step in which adsorbed AlH(CH$_3$)$_2$Cl and adsorbed RuCl(CO)$_3$ react to give adsorbed Al(CH$_3$)$_2$Cl and adsorbed RuHCl(CO)$_3$ on Al-terminated RuAl(100) by harmonic transition-state theory on rev-vdW-DF2 (remark: this method missed its lab check on barriers; no saddle, as the path falls straight to the products) => log10 of the forward rate constant in s⁻¹ (200 °C, per site at unit coverages) 0.7, log10 of the forward rate constant in s⁻¹ (300 °C, per site at unit coverages) 2.9, log10 of the forward rate constant in s⁻¹ (400 °C, per site at unit coverages) 4.4, log10 of the backward rate constant in s⁻¹ (300 °C, per site at unit coverages) 6.1
a-InGaZnO$_4$ (cooling rate 270 K/ps), In atom (bonded to 5 O; 3.25 Å from the defect) at interstitial H (charge +1; as a hydroxyl; nearest metals Ga at 2.3 Å, Ga at 2.7 Å, Zn at 2.7 Å, In at 2.8 Å and Zn at 3.0 Å) by LAK on r²SCAN geometries (remark: such values missed their lab check, which had only other elements; a learned potential made the glass) => quadrupole coupling C_Q of ¹¹⁵In 184 MHz
clean NiAl(110), B atom (bonded to 3 H, and to 2 Ni and Al of the surface) of intact adsorbed BH3, surface coverage 1.08 nm⁻² by PBEsol ΔSCF on r²SCAN+rVV10 geometries (remark: not checked against measurements) => core-level B 1s binding-energy shift (relative to B bonded to 3 H in gaseous BH3, after adding the adsorbate-free surface's work function) -5.01 eV
*NH$_3$ → *NH$_2$ + *H on CH$_2$CHCHCH$_2$*-precovered Ru(0001), 2.0 CH$_2$CHCHCH$_2$* nm⁻², lateral cell area: 1.02 nm² by harmonic transition-state theory on r²SCAN+rVV10//rev-vdW-DF2 (remark: the same calculation in rev-vdW-DF2 missed its lab check on clean surfaces' barriers; any barrier to entering the layer is left out) => log10 of the reaction probability per collision from the gas (300 °C, if the layer doesn't block it) -3.4
B replacing Si at the Σ3 (112)[1$\bar{1}$0] symmetrical tilt grain boundary in C1 CoSi$_2$, substitutional at a Si site 1.2 Å from the GB plane, one solute per 1.04 nm² by r2SCAN meta-GGA (remark: not checked against measurements) => segregation energy from a substitutional site in bulk CoSi2 (negative if bound) -0.94 eV
amorphous In-Ga oxide (In:Ga = 3:1), O atom (bonded to 1 In and 2 Ga; 3.01 Å from the defect) at an O vacancy holding one H (charge +1; as H on metal; the missing O was bonded to 1 In and 2 Ga; nearest metals Ga at 2.1 Å, In at 2.3 Å, Ga at 2.7 Å, Ga at 3.3 Å and In at 3.5 Å) by r2SCAN meta-GGA (remark: such values missed their lab check; a learned potential made the glass) => quadrupole coupling C_Q of ¹⁷O 3.56 MHz, field-gradient asymmetry η 0.64
4H-SiC (P63mc) doped with nitrogen to 3.0×10²¹ cm⁻³ (6.25% of the carbon sites), ordered array of neutral impurities on quasi-cubic (k) sites, 4 nearest-neighbor Si, pure host's r2SCAN lattice, local symmetry 3m, spin-orbit coupling neglected by HSE06 on r²SCAN geometries (remark: not checked against measurements; another form is close in energy, and other methods may prefer it) => number of free electrons per dopant 1
the reaction SiBr* + H* → HBr* + Si* on Si-terminated tetragonal WSi2(112) by optB88-vdW//rev-vdW-DF2 (remark: not checked against measurements) => reaction energy (each species adsorbed separately) 1.40 eV